Computed values

RPBE run on molybdenum disilicide [P6222], C40 structure, uniaxial tension along [10-10], all other stress components relaxed (remark: the same calculation in r2SCAN missed its lab check; treated as a metal, though r2SCAN gives it a small gap) finished: theoretical tensile strength, taken at the first true-stress peak = 22.4 GPa
DFT (PBEsol) run on the Σ3 (55-1)/(117)[1-10] asymmetric tilt grain boundary in fcc Cu, pulled along its normal at 0 K with the lateral lattice held, 53-site bicrystal 2.5 Å across at its narrowest with boundaries 13 Å apart, 450 eV cutoff (remark: not checked against measurements; a rearranged structure's, as its atoms slid first; usually a few % past an instability) finished: σ_ideal (peak normal tensile stress) = 16.0 GPa
HSE06 on r2SCAN geometries run on scandium mononitride [Fm-3m], stretched along [110], otherwise unconstrained (remark: the same calculation in r2SCAN missed its lab check; in r2SCAN an instability sets in before the peak) finished: ideal tensile strength estimated at the r2SCAN peak strain = 47.4 GPa